Simulation summary

When an O vacancy near the interface of Al2O3 on 4H-SiC(0001) (5.4 Å into the amorphous Al2O3 from interface 1, the Si face, (0001), of 4H-SiC against Al2O3, at a site bonded to 3 Al, Fermi level at the VBM of 4H-SiC, against O2 molecules) is calculated with HSE06 (remark: one site in one model; includes a wider rearrangement of the stack; a lower structure may be missing; not checked against measurements), the formation energy (q = +2) is 5.81 eV. We ran r2SCAN-D4//ωB97X-D3(BJ) on gaseous RuCpH (name: (cyclopentadienyl)hydridoruthenium) (remark: not checked against measurements) and found that its vertical IE is 7.27 eV, its adiabatic ionization energy is 7.00 eV and its EA_v is 0.51 eV. We ran PBE0-D3(BJ)//ωB97X-D3(BJ) on the gas-phase dissociative electron attachment e⁻ + C2F5CH=CH2 → CH2CHCF2CF2⁻ (as loosely held pieces) + F (parent molecule: 3,3,4,4,4-pentafluoro-1-butene) (remark: not checked against measurements) and found that its thermochemical threshold Eth(0 K) is 3.44 eV. We ran r2SCAN+rVV10 + transition-state theory with a kT/h prefactor on a Si dangling bond (backed by two C and one N) near the interface of nitrided SiO2 on 4H-SiC(11-20) (0.6 Å into the 4H-SiC from interface 1, total charge 0, reaction: Si-F + H2O → Si-OH + HF) (remark: one path at one site in one model; an end point may not be fully relaxed; not checked against measurements) and found that its log10(k_rev/s⁻¹) with zero-point energy correction at 125 °C is 8.8 and its log10(k_rev/s⁻¹) with zero-point energy correction at 400 °C is 10.7. We ran r2SCAN with HSE06 band edges on an interstitial Fe atom in β-gallium oxide (space group C2/m) (remark: a lower state may be missing; less sure for a partly filled d or f shell; an unsure finite-size correction; the carriers may be the host's own; a charge may not be stable; the host's gap may be too narrow) and found that its transition level (+4/+3) above Ev is 0.55 eV and its transition level (+4/+3) below Ec is 3.64 eV. We ran r²SCAN on an added Al atom in a-MoN (relaxed from the largest voids, mean over sites) (remark: not checked against measurements; a learned potential made the glass) and found that its formation energy with μ_Al = E(bulk Al) is -1.18 eV. We ran PBEsol + Boltzmann transport with a constant mean free path on Y₂Cu₂In (space group P4/mbm) (r2SCAN structure) (remark: the same calculation in r2SCAN missed its lab check) and found that its apparent carrier density 1/(e·abs(⟨RH⟩)) at 295 K is 6.93 ×10²² cm⁻³ and its carrier Hall mobility normalised to a mean free path of 1 nm at 295 K is 0.668 cm2/V·s. When the gas-phase reaction Al(CH3CH(CH2)CH3)2(dmap) → Al(CH3CH(CH2)CH3)2 + dmap (dmap: 1-dimethylamino-2-propoxide) is calculated with a collision-limit estimate on ωB97M-V//PBE0-D3(BJ) with Lindemann falloff (remark: not checked against measurements), the common logarithm of an upper bound to k in s⁻¹ at 300 °C, N₂ bath gas at 100 Pa is -31.5.